With mBJ, we obtain for SnZnO₂ (P4mm) a hole conductivity effective mass (directional harmonic mean) of 1.196 m0.